At the DFT (r2SCAN) level, a Ga atom (neighbours O at 1.84, 1.85, 1.86 and 1.90 Å; nearest metal Ga at 3.13 Å; 3.4 Å from the defect) at interstitial H (charge 0; as a hydroxyl; nearest metals Ga at 2.1 Å, Ga at 2.4 Å, Zn at 2.4 Å, Ga at 2.6 Å and Ga at 3.3 Å) in In-Ga-Zn oxide (amorphous, 1:4:1 metal atomic ratio) (remark: a learned potential made the glass; it may ionize in a larger cell; this form is never the stable one in HSE06) shows a spin-up minus spin-down s-electron count in the atomic PAW sphere of 0.002 electrons, a p-orbital spin population in the atom's PAW sphere of 0.000 electrons and a n_d↑ − n_d↓ in the atom's PAW sphere of 0.000 electrons.